crystal	case	method	remark	result
gaseous InMe2(OSiMe3)	name: dimethyl(trimethylsiloxo)indium	r²SCAN-D4//ωB97X-D3(BJ)	not checked against measurements	vertical ionization energy 8.52 eV; adiabatic ionization energy 8.20 eV; adiabatic electron affinity 0.81 eV; anion vertical detachment energy 1.66 eV
gaseous MoCp(allyl)(CO)	name: (allyl)(carbonyl)(cyclopentadienyl)molybdenum	PBE0-D3(BJ)//ωB97X-D3(BJ)	not checked against measurements; a ground state's spin is unsure	vertical ionization energy 6.84 eV; adiabatic ionization energy 6.23 eV; vertical electron affinity 0.96 eV; adiabatic electron affinity 1.31 eV
gaseous norbornadiene	name: bicyclo[2.2.1]hepta-2,5-diene	ωB97M-V//ωB97X-D3(BJ)	-	vertical ionization energy 8.60 eV; adiabatic ionization energy 8.15 eV
gaseous AlCl(AsH3)	name: (arsine)chloroaluminium	CCSD(T)//ωB97X-D3(BJ)	not checked against measurements	vertical ionization energy 8.54 eV; adiabatic ionization energy 7.72 eV; adiabatic electron affinity 0.22 eV; anion vertical detachment energy 0.54 eV
gaseous SiF(NMe2)3	name: tris(dimethylamino)fluorosilane	PBE0-D3(BJ)//ωB97X-D3(BJ)	not checked against measurements	vertical ionization energy 7.96 eV; adiabatic ionization energy 7.29 eV
gaseous CrI3	name: chromium triiodide	PBE0-D3(BJ)//ωB97X-D3(BJ)	not checked against measurements; includes a large, rough spin-orbit shift	vertical ionization energy 8.87 eV
gaseous HfMeF2	name: difluoro(methyl)hafnium	r²SCAN-D4//ωB97X-D3(BJ)	not checked against measurements	vertical ionization energy 7.83 eV; adiabatic ionization energy 7.28 eV; vertical electron affinity 0.72 eV; adiabatic electron affinity 0.74 eV; anion vertical detachment energy 0.82 eV
gaseous Mo(CO)5(PMe3)	name: pentacarbonyl(trimethylphosphine)molybdenum	ωB97M-V//ωB97X-D3(BJ)	not checked against measurements	vertical ionization energy 7.50 eV
gaseous Sb(vinyl)	name: vinylantimony	r²SCAN-D4//ωB97X-D3(BJ)	not checked against measurements	vertical ionization energy 7.95 eV; adiabatic ionization energy 7.94 eV; vertical electron affinity 1.12 eV; adiabatic electron affinity 1.19 eV; anion vertical detachment energy 1.18 eV
gaseous Ti(NH2)(NMe2)2	name: amidobis(dimethylamido)titanium	B2GP-PLYP-D3(BJ)//ωB97X-D3(BJ)	not checked against measurements	vertical ionization energy 5.64 eV; adiabatic ionization energy 5.57 eV
gaseous BF(NH2)2	name: diaminofluoroborane	r²SCAN-D4//ωB97X-D3(BJ)	this method's mean absolute error is over its lab check's limit	vertical ionization energy 9.38 eV
gaseous BMeI2	name: diiodo(methyl)borane	PBE0-D3(BJ)//ωB97X-D3(BJ)	-	vertical ionization energy 9.05 eV
gaseous GaCl3(NMe3)	name: trichloro(trimethylamine)gallium	B2GP-PLYP-D3(BJ)//ωB97X-D3(BJ)	not checked against measurements	vertical ionization energy 10.63 eV; adiabatic ionization energy (the cation is in loosely held pieces) 9.16 eV; adiabatic electron affinity 0.38 eV; anion vertical detachment energy 2.02 eV
gaseous Si(iBu)F2	name: difluoro(isobutyl)silicon	PBE0-D3(BJ)//ωB97X-D3(BJ)	not checked against measurements	vertical ionization energy 8.47 eV; adiabatic ionization energy 7.05 eV; vertical electron affinity 0.83 eV; anion vertical detachment energy 2.10 eV
gaseous FeO(OH)2	name: dihydroxooxoiron	CCSD(T)//ωB97X-D3(BJ)	not checked against measurements	vertical ionization energy 10.38 eV; vertical electron affinity 2.21 eV; adiabatic electron affinity 2.74 eV; anion vertical detachment energy 3.47 eV
gaseous BrF3	name: bromine trifluoride	PBE0-D3(BJ)//ωB97X-D3(BJ)	not checked against measurements	vertical ionization energy 12.10 eV; adiabatic ionization energy 11.87 eV; vertical electron affinity 1.54 eV; adiabatic electron affinity 3.37 eV; anion vertical detachment energy 4.94 eV
gaseous SiH(NH2)2	name: diamidohydridosilicon	B2GP-PLYP-D3(BJ)//ωB97X-D3(BJ)	not checked against measurements	vertical ionization energy 7.22 eV; adiabatic ionization energy 5.80 eV; vertical electron affinity -0.02 eV; adiabatic electron affinity 0.69 eV; anion vertical detachment energy 1.60 eV
gaseous Y(iPr-fmd)	name: (N,N'-diisopropylformamidinato)yttrium	PBE0-D3(BJ)//ωB97X-D3(BJ)	not checked against measurements	vertical ionization energy 4.88 eV; adiabatic ionization energy 4.75 eV
gaseous Al(NEt2)2	name: bis(diethylamido)aluminium	r²SCAN-D4//ωB97X-D3(BJ)	not checked against measurements	vertical ionization energy 6.76 eV; adiabatic ionization energy 5.58 eV; vertical electron affinity 0.48 eV; adiabatic electron affinity 1.06 eV; anion vertical detachment energy 1.37 eV
gaseous ZnH(SiH3)	name: hydrido(silyl)zinc	PBE0-D3(BJ)//ωB97X-D3(BJ)	not checked against measurements	vertical ionization energy 9.45 eV; adiabatic ionization energy 8.93 eV; adiabatic electron affinity 0.13 eV; anion vertical detachment energy 0.74 eV
gaseous TaCl3(OiPr)	name: trichloro(isopropoxo)tantalum	B2GP-PLYP-D3(BJ)//ωB97X-D3(BJ)	not checked against measurements	vertical ionization energy 6.91 eV; adiabatic ionization energy 6.10 eV; vertical electron affinity 0.65 eV; adiabatic electron affinity 1.43 eV; anion vertical detachment energy 2.22 eV
gaseous Zn(nBu)	name: butylzinc	ωB97M-V//ωB97X-D3(BJ)	not checked against measurements	vertical ionization energy 6.92 eV; adiabatic ionization energy 6.75 eV; vertical electron affinity 0.70 eV; adiabatic electron affinity 0.80 eV; anion vertical detachment energy 0.88 eV
gaseous OsH2	name: osmium dihydride	CCSD(T)//ωB97X-D3(BJ)	not checked against measurements	vertical ionization energy 8.29 eV; adiabatic ionization energy 8.30 eV; adiabatic electron affinity 1.43 eV; anion vertical detachment energy 2.11 eV
gaseous CClBr	name: bromochloromethylene	PBE0-D3(BJ)//ωB97X-D3(BJ)	-	vertical ionization energy 9.62 eV; adiabatic ionization energy 8.79 eV
gaseous TaF3Cl	name: chlorotrifluorotantalum	B2GP-PLYP-D3(BJ)//ωB97X-D3(BJ)	not checked against measurements	vertical ionization energy 8.59 eV; adiabatic ionization energy 7.44 eV; vertical electron affinity 1.03 eV; adiabatic electron affinity 1.96 eV; anion vertical detachment energy 2.63 eV
gaseous TiO	name: titanium monoxide	CCSD(T)//ωB97X-D3(BJ)	not checked against measurements	vertical ionization energy 6.83 eV; vertical electron affinity 1.26 eV; adiabatic electron affinity 1.32 eV; anion vertical detachment energy 1.31 eV
gaseous BCl3(NCMe)	name: (acetonitrile)trichloroboron	ωB97M-V//ωB97X-D3(BJ)	not checked against measurements	vertical ionization energy 10.05 eV; adiabatic ionization energy 9.56 eV; adiabatic electron affinity 1.30 eV; anion vertical detachment energy 3.08 eV
gaseous SnFI3	name: fluorotriiodotin	CCSD(T)//ωB97X-D3(BJ)	not checked against measurements	vertical ionization energy 9.87 eV; adiabatic ionization energy 9.58 eV; adiabatic electron affinity 2.69 eV
gaseous AcOMe	name: methyl acetate	r²SCAN-D4//ωB97X-D3(BJ)	this method's mean absolute error is over its lab check's limit	vertical ionization energy 10.19 eV
gaseous SnCl2I2	name: dichlorodiiodotin	r²SCAN-D4//ωB97X-D3(BJ)	not checked against measurements	vertical ionization energy 9.57 eV; adiabatic ionization energy 9.49 eV; adiabatic electron affinity 2.88 eV
gaseous RhBr4	name: rhodium tetrabromide	ωB97M-V//ωB97X-D3(BJ)	not checked against measurements; spin-contaminated	vertical ionization energy 9.72 eV
gaseous Zr(NMe2)4	name: tetrakis(dimethylamido)zirconium (TDMAZ)	B2GP-PLYP-D3(BJ)//ωB97X-D3(BJ)	not checked against measurements	vertical ionization energy 7.30 eV; adiabatic ionization energy 6.74 eV